Simulation summary

rev-vdW-DF2 run on AlH2(iPr-amd) adsorbed on Al/Ni-terminated NiAl(110), iPr-amd: N,N'-diisopropylacetamidinate finished: d_min(Al–Ni), adsorbate Al to surface Ni = 2.40 Å, minimum Al(ads)-Al(surf) bond distance = 2.90 Å, d_min(H–Ni), adsorbate H to surface Ni = 1.54 Å, d(Al–C) in the adsorbate = 2.35 Å, largest C-C bond length inside the adsorbate = 1.53 Å, d(Al–N) in the adsorbate = 1.92 Å